First-principles data

At the a mean-field microkinetic model on optB88-vdW//rev-vdW-DF2 (worse than guessing on published processes) level, thermal Mo ALD on Mo(110) with molybdocene dihydride pulsed first and N2H4 second (doses: 10 Pa for 2 s then 100 Pa for 10 s, with 5 s purges) (remark: this model missed its lab check; the model has no sink for the precursor's carbon, so any that stays limits growth; saturation is unsure, as dense layers rebuild the surface; self-limited growth, with solid C favoured) shows a net growth per cycle (GPC) of Mo at 400 °C of 0.55 atoms/nm².